DFT results

In2 Mg1 Pb1 in P6₃/mmc
functional: TPSS
heat of formation: 0.09 eV/atom

In3Se2S in Cm, +2% biaxial strain in the (100) plane
functional: PBE+D3(BJ)
conduction-band effective mass: 0.09 m_e

WMoN2 in P63/mmc, +1.5% biaxial strain in the (0001) plane
functional: r²SCAN
unit cell dimension a: 2.895 Å
c-axis length: 11.40 Å
density: 12.35 g/cm3
mean nearest-neighbour distance: 2.171 Å
minimum first-shell coordination distance d_min of W: 2.146 Å
d_max from W to its first coordination shell: 2.146 Å

Nb1 O8 Ru1 V2 in Cmmm
functional: revPBE
computed band gap: 0.00 eV